[r2SCAN+U and HSE06] Ir1 Mn1 O6 Sr1 (P312) (remark: signs depend on the cell's orientation): piezoelectric strain tensor component d14 = -4.3 pC/N, piezoelectric strain tensor component d22 = 0.1 pC/N
[r²SCAN] Ga1 O6 Sb1 Ti1 (P42nm) (remark: signs depend on the cell's orientation): piezoelectric strain tensor component d15 = -1.9 pC/N, piezoelectric strain tensor component d31 = -1.0 pC/N, piezoelectric strain tensor component d33 = 0.8 pC/N